Computed values

Compound & Space group & Case & Functional & Remark & Result \\
\hline
c-In$_2$O$_3$ & - & Os substituting for In (Os$_\text{In}$), on In bonded to 6 O at 2.18 Å on average, magnetization 3 μB per cell at charge +2 and 2 μB per cell at charge +1 & HSE06 hybrid DFT & such barriers missed their lab check, and real ones can be far lower & classical barrier for electron capture at charge state +2 (configuration-coordinate diagram) 0.02 eV; Marcus-theory energy barrier to electron capture, initial charge +2 0.03 eV \\
zinc blende GaAs & - & missing Ga atom paired with Be substituting for Ga (v$_\text{Ga}$–Be$_\text{Ga}$), spin-polarized, total moment 3 μB at charge state -1 and 2 μB at charge state -2, not the lowest-energy structure but a metastable one at charge state -1 & r2SCAN meta-GGA & the spin is unsure; the pair isn't bound at some charges; from an extrapolated curve; such barriers missed their lab check, and real ones can be far lower & classical barrier for electron capture at charge state -1 (configuration-coordinate diagram) 0.51 eV; Marcus-theory energy barrier to electron capture, initial charge -1 0.84 eV; classical h⁺ capture barrier (CCD curve crossing, q$_{initial}$ = -2) 0.02 eV; E$_b$ (Marcus), hole capture, q = -2 0.01 eV \\
monoclinic HfO2 & P21/c & S on O's site next to interstitial H, on the O site with 3 Hf neighbours at a mean 2.08 Å, net spin 1 μB at charge +2 and 0 μB at charge +1 & r2SCAN meta-GGA & it has rearranged away from the named sites; one charge is never the lowest (negative U); from an extrapolated curve; such barriers missed their lab check, and real ones can be far lower & classical barrier for electron capture at charge state +2 (configuration-coordinate diagram) 1.10 eV \\
wurtzite GaN & P63mc & B on Ga's site next to Li on Ga's site, net spin 0 μB at charge 0 and 1 μB at charge -1 & r2SCAN meta-GGA & the same atoms are lower as another defect; the spin is unsure; one charge would lose its carrier to a band; one vibration describes it poorly; from an extrapolated curve; such barriers missed their lab check, and real ones can be far lower & classical barrier for electron capture at charge state 0 (configuration-coordinate diagram) 0.08 eV \\